Simulation summary

With PBEsol ΔSCF on r²SCAN+rVV10 geometries, we obtain for a surface Hf atom (bonded to 6 O and H, and to C of the adsorbate; 1.6 Å below the adsorbate-free surface's top heavy atom) beside intact adsorbed ZnEt2 on monoclinic HfO2(-111) hydroxylated to 2.3 bridged and 2.3 terminal OH groups/nm² (coverage = 0.76/nm2) (remark: its lab check passed, but had no case like this; less sure for a transition metal in a compound) a core-level Hf 4f7/2 binding-energy shift (relative to the substrate's own line) of 0.07 eV.